First-principles data

Task: estimate the DD-PBE0 + transition-state theory with r2SCAN prefactors result for hydrogen interstitial defect in a-In-Zn-O, In/Zn = 5/1 (S4 (174-atom structural model)) (remark: a learned potential made the glass; the activation energy is too high, to judge by measurements).
Answer: log10 of the defect diffusivity in cm²/s, charge +1, 100 °C -18.6 and log10 of the defect diffusivity in cm²/s, charge +1, 200 °C -15.1

Task: estimate the HSE06 + transition-state theory with r2SCAN prefactors result for hydrogen interstitial defect in a-Ga-Zn-O, Ga/Zn = 5/1 (S5 (174-atom structural model)) (remark: a learned potential made the glass; the activation energy is too high, to judge by measurements).
Answer: log10 D_eff [cm²/s] (T = 100 °C, EF = CBM, trapping at q = -1) -17.1

Task: estimate the HISS + transition-state theory with r2SCAN prefactors result for interstitial H in amorphous In-Zn oxide (In:Zn = 1:3) (153-atom sample no. 7) (remark: a learned potential made the glass; the activation energy is too high, to judge by measurements).
Answer: log10 of the defect diffusivity in cm²/s, charge +1, 100 °C -18.4, log10 of the defect diffusivity in cm²/s, charge +1, 200 °C -14.6, log10 of the defect diffusivity in cm²/s, charge +1, 300 °C -12.2 and log10 of the defect diffusivity in cm²/s, charge +1, 400 °C -10.5

Task: estimate the DD-PBE0 + transition-state theory with r2SCAN prefactors result for hydrogen interstitial defect in a-In-Si-O, In/Si = 14/1 (S1 (152-atom structural model)) (remark: a learned potential made the glass; the activation energy is too high, to judge by measurements on In-Ga-Zn oxides).
Answer: log10 of the defect diffusivity in cm²/s, charge +1, 100 °C -18.4, log10 of the defect diffusivity in cm²/s, charge +1, 200 °C -14.8, log10 of the defect diffusivity in cm²/s, charge +1, 300 °C -12.5 and log10 of the defect diffusivity in cm²/s, charge +1, 400 °C -10.9

Task: estimate the HSE06 + transition-state theory with r2SCAN prefactors result for hydrogen interstitial defect in a-Ga-Zn-O, Ga/Zn = 1/2 (sample-averaged value) (remark: a learned potential made the glass; the activation energy is too high, to judge by measurements).
Answer: log10 of the defect diffusivity in cm²/s, charge +1, 100 °C -18.8 and log10 of the defect diffusivity in cm²/s, charge +1, 200 °C -15.2

Task: estimate the r2SCAN + transition-state theory result for H at an interstitial site in low-density amorphous InGaZnO4, ρ = 4.75 g cm⁻³ (S4 (168-atom structural model)) (remark: a learned potential made the glass; the activation energy is too high, to judge by measurements).
Answer: log10 of the defect diffusivity in cm²/s, charge +1, 100 °C -15.8, log10 of the defect diffusivity in cm²/s, charge +1, 200 °C -12.8, log10 of the defect diffusivity in cm²/s, charge +1, 300 °C -10.9 and log10 of the defect diffusivity in cm²/s, charge +1, 400 °C -9.5

Q: What does r2SCAN + transition-state theory give for H interstitial in 3:1:1 (In:Ga:Zn) amorphous In-Ga-Zn oxide (S2 (168-atom structural model)) (remark: a learned potential made the glass; the activation energy is too high, to judge by measurements)?
A: The log10 of the defect diffusivity in cm²/s, charge +1, 100 °C is -17.5, the log10 of the defect diffusivity in cm²/s, charge +1, 200 °C is -14.0, the log10 of the defect diffusivity in cm²/s, charge +1, 300 °C is -11.9 and the log10 of the defect diffusivity in cm²/s, charge +1, 400 °C is -10.4.

Q: What does HSE06 (relaxed in HSE06) + transition-state theory with r2SCAN prefactors give for interstitial H in amorphous In-Hf oxide (In:Hf = 5:1) (155-atom sample no. 1) (remark: a learned potential made the glass; the activation energy is too high, to judge by measurements on In-Ga-Zn oxides)?
A: The log10 of the defect diffusivity in cm²/s, charge +1, 100 °C is -18.5, the log10 of the defect diffusivity in cm²/s, charge +1, 200 °C is -14.9, the log10 of the defect diffusivity in cm²/s, charge +1, 300 °C is -12.6 and the log10 of the defect diffusivity in cm²/s, charge +1, 400 °C is -10.9.

Task: estimate the HSE06 (relaxed in HSE06) + transition-state theory with r2SCAN prefactors result for hydrogen interstitial defect in a-Ga-Zn-O, Ga/Zn = 1/1 (S7 (162-atom structural model)) (remark: a learned potential made the glass; the activation energy is too high, to judge by measurements).
Answer: log10 of the defect diffusivity in cm²/s, charge +1, 100 °C -17.3, log10 of the defect diffusivity in cm²/s, charge +1, 200 °C -14.1, log10 of the defect diffusivity in cm²/s, charge +1, 300 °C -12.0 and log10 of the defect diffusivity in cm²/s, charge +1, 400 °C -10.5

Q: What does HSE06 (relaxed in HSE06) + transition-state theory with r2SCAN prefactors give for hydrogen interstitial (H_i) in amorphous Ga2O3 (sample-averaged value) (remark: a learned potential made the glass; the activation energy is too high, to judge by measurements)?
A: The log10 D_eff [cm²/s] (T = 100 °C, EF = CBM, trapping at q = -1) is -20.6, the log10 D_eff [cm²/s] (T = 200 °C, EF = CBM, trapping at q = -1) is -16.5, the log10 D_eff [cm²/s] (T = 300 °C, EF = CBM, trapping at q = -1) is -13.8 and the log10 D_eff [cm²/s] (T = 400 °C, EF = CBM, trapping at q = -1) is -12.0.

Task: estimate the DD-PBE0 + transition-state theory with r2SCAN prefactors result for missing oxygen atom in amorphous In-Ga-Zn oxide with In, Ga and Zn in the atomic ratio 10:1:1 (sample-averaged value) (remark: a learned potential made the glass; not checked against measurements).
Answer: log10 of the defect diffusivity in cm²/s, charge +2, 100 °C -19.9, log10 of the defect diffusivity in cm²/s, charge +2, 200 °C -16.0, log10 of the defect diffusivity in cm²/s, charge +2, 300 °C -13.6 and log10 of the defect diffusivity in cm²/s, charge +2, 400 °C -11.8

Q: What does r2SCAN + transition-state theory give for H interstitial in 4:1:1 (In:Sn:Zn) amorphous In-Sn-Zn oxide (S3 (150-atom structural model)) (remark: a learned potential made the glass; the activation energy is too high, to judge by measurements on In-Ga-Zn oxides)?
A: The log10 of the defect diffusivity in cm²/s, charge +1, 100 °C is -15.9, the log10 of the defect diffusivity in cm²/s, charge +1, 200 °C is -12.8, the log10 of the defect diffusivity in cm²/s, charge +1, 300 °C is -10.8 and the log10 of the defect diffusivity in cm²/s, charge +1, 400 °C is -9.4.

Task: estimate the DD-PBE0 + transition-state theory with r2SCAN prefactors result for H interstitial in 3:1:2 (In:Si:Zn) amorphous In-Si-Zn oxide (S3 (145-atom structural model)) (remark: a learned potential made the glass; the activation energy is too high, to judge by measurements on In-Ga-Zn oxides).
Answer: log10 D_eff [cm²/s] (T = 100 °C, EF = CBM, trapping at q = -1) -19.6, log10 D_eff [cm²/s] (T = 200 °C, EF = CBM, trapping at q = -1) -15.7, log10 D_eff [cm²/s] (T = 300 °C, EF = CBM, trapping at q = -1) -13.2 and log10 D_eff [cm²/s] (T = 400 °C, EF = CBM, trapping at q = -1) -11.4

Q: What does HSE06 (relaxed in HSE06) + transition-state theory with r2SCAN prefactors give for hydrogen interstitial defect in a-Sn-Zn-O, Sn/Zn = 1/1 (sample-averaged value) (remark: a learned potential made the glass; the activation energy is too high, to judge by measurements on In-Ga-Zn oxides)?
A: The log10 of the defect diffusivity in cm²/s, charge +1, 100 °C is -17.5, the log10 of the defect diffusivity in cm²/s, charge +1, 200 °C is -14.1, the log10 of the defect diffusivity in cm²/s, charge +1, 300 °C is -11.9 and the log10 of the defect diffusivity in cm²/s, charge +1, 400 °C is -10.4.

Q: What does HSE06 (relaxed in HSE06) + transition-state theory with r2SCAN prefactors give for hydrogen interstitial defect in a-In-Ga-O, In/Ga = 1/5 (S3 (180-atom structural model)) (remark: a learned potential made the glass; the activation energy is too high, to judge by measurements)?
A: The log10 of the defect diffusivity in cm²/s, charge +1, 100 °C is -21.9 and the log10 of the defect diffusivity in cm²/s, charge +1, 200 °C is -17.5.

Task: estimate the HSE06 + transition-state theory with r2SCAN prefactors result for interstitial H in amorphous In-Ga-Zn oxide (In:Ga:Zn = 4:1:1) (174-atom sample no. 2) (remark: a learned potential made the glass; the activation energy is too high, to judge by measurements).
Answer: log10 of the defect diffusivity in cm²/s, charge +1, 100 °C -17.6, log10 of the defect diffusivity in cm²/s, charge +1, 200 °C -14.3 and log10 of the defect diffusivity in cm²/s, charge +1, 300 °C -12.1

Q: What does HSE06 (relaxed in HSE06) + transition-state theory with r2SCAN prefactors give for H interstitial in 1:1:1 (In:Ga:Mg) amorphous In-Ga-Mg oxide (S4 (154-atom structural model)) (remark: a learned potential made the glass; the activation energy is too high, to judge by measurements on In-Ga-Zn oxides)?
A: The log10 of the defect diffusivity in cm²/s, charge +1, 100 °C is -19.8, the log10 of the defect diffusivity in cm²/s, charge +1, 200 °C is -15.7, the log10 of the defect diffusivity in cm²/s, charge +1, 300 °C is -13.1 and the log10 of the defect diffusivity in cm²/s, charge +1, 400 °C is -11.2.

Task: estimate the DD-PBE0 + transition-state theory with r2SCAN prefactors result for H interstitial in 2:2:1 (In:Ga:Zn) amorphous In-Ga-Zn oxide (sample-averaged value) (remark: a learned potential made the glass; the activation energy is too high, to judge by measurements).
Answer: log10 D_eff [cm²/s] (T = 100 °C, EF = CBM, trapping at q = -1) -18.7, log10 D_eff [cm²/s] (T = 200 °C, EF = CBM, trapping at q = -1) -15.0, log10 D_eff [cm²/s] (T = 300 °C, EF = CBM, trapping at q = -1) -12.6 and log10 D_eff [cm²/s] (T = 400 °C, EF = CBM, trapping at q = -1) -11.0

Task: estimate the HSE06 + transition-state theory with r2SCAN prefactors result for an O vacancy in amorphous In-Ga oxide (In:Ga = 3:1) (180-atom sample no. 3) (remark: a learned potential made the glass; not checked against measurements).
Answer: log10 D_eff [cm²/s] (T = 100 °C, EF = CBM, trapping at q = 0) -18.5